DFT results

DFT (r2SCAN) predicts that hexagonal UCo₄B [P6/mmm, No. 191] (remark: doubtful) has a density of states N(E) averaged over approximately EF ± 0.4 eV of 0.928 states/eV per atom, an electron spin polarization in an energy window around EF of -54.62 % and a max. atomic spin moment ms of 2.224 Bohr magnetons.

PET-OMAD-S (machine-learned potential) gives Al on the Mo site (next to 5 Se and 1 Te) in triclinic NbMo₃Se₇Te [P1, No. 1] (1/6 substitution) (remark: doubtful: it includes the strain energy of another functional's geometry) a substitution energy of 2.22 eV.

BEEF-vdW gives a neutral Y vacancy in Y2NiAl8 [P4/mmm] (33-atom cell, from the pure elements) (remark: doubtful: it includes the strain energy of another functional's geometry) a formation energy of 2.48 eV.

BEEF-vdW predicts that orthorhombic Ga₂Mg₃Bi₃ [Fmmm, No. 69] has an atomic volume of 26.2 Å3/atom.

rVV10 gives vanadium on the Hf site (site 2 of 3) in trigonal ordered Hf₀.₇₅Zr₀.₂₅S₁.₂₅Se₀.₇₅ [P3m1, No. 156] (1/9 substitution) a substitution energy of 2.85 eV.

DFT (r2SCAN) predicts that hexagonal BaAgSi(11-20) surface [P6₃/mmc, No. 194] (6.6 Å thick layer) has a density of states N(E) averaged over approximately EF ± 0.2 eV of 0.736 states/eV per atom.

DFT-PBEsol gives Mg8LaSb6 [R-3] a density of states N(E) averaged over approximately EF ± 0.4 eV of 0.204 states/eV per atom, an arithmetic mean of the Voigt and Reuss shear moduli of 19.71 GPa, an E_VRH of 51.54 GPa, a C11 of 70.32 GPa, a C12 of 40.94 GPa and a C13 of 27.51 GPa.

PET-MAD-S 1.6 (machine-learned potential) gives trigonal Ru₃RhPt₂ [P3m1, No. 156] a lowest optical phonon frequency at Γ (imaginary shown as negative) of 42.67 cm^-1.